Calculated properties

ReTeS (F-43m), calculated at 300 K
functional: r²SCAN
median mean free path of heat carriers: 120 nm
median group velocity vg of the heat carriers: 2.2 km/s
median heat-carrier lifetime: 52 ps

C6H12FeN8O8 (P-1)
functional: r2SCAN+rVV10 and r2SCAN
effective LO phonon energy ħω_LO: 58 meV

RbH2PO4·H2O (P21/c), p-type conduction
functional: r2SCAN with spin–orbit coupling
remark: The holes are so heavy that they may hop rather than move in bands, which the calculation assumes
S (900 K, doping 1e+18 cm⁻³): 898 μV K⁻¹
S (900 K, doping 1e+19 cm⁻³): 700 μV K⁻¹
S (900 K, doping 1e+20 cm⁻³): 502 μV K⁻¹
S (900 K, doping 1e+21 cm⁻³): 305 μV K⁻¹

SiS2 (P21/c), calculated at 300 K
functional: r2SCAN+rVV10
median heat-carrier speed in the least thermally conductive direction: 1.4 km/s
median phonon scattering time for heat-carrying modes in the direction of poorest heat conduction: 13 ps

Bi3InSn2Se8 (C2/m)
functional: r2SCAN+rVV10 and r2SCAN
strongest IR peak position: 83 cm⁻¹
absolute infrared intensity of the most intense band: 2009 km/mol
IR intensity summed over all modes: 6851 km/mol
largest ωLO among the polar modes: 198 cm⁻¹

Ba2CuGaS4 (P21/m), calculated at 300 K
functional: r²SCAN
median mean free path of heat carriers: 10 nm
median group velocity vg of the heat carriers: 2.1 km/s
median heat-carrier lifetime: 3.4 ps

Cr4SnSe8 (F-43m), calculated at 300 K
functional: r²SCAN
cutoff frequency for 50% of the phonon heat transport in 100 nm grains: 49 cm⁻¹
cutoff frequency for 90% of the phonon heat transport in 100 nm grains: 98 cm⁻¹

WMoS4 (Cmm2)
functional: r2SCAN and r2SCAN+rVV10
remark: signs depend on the cell's orientation
r13: -0.38 pm/V
r51: -0.38 pm/V
r33: 0.32 pm/V
r23: 0.31 pm/V
r42: 0.11 pm/V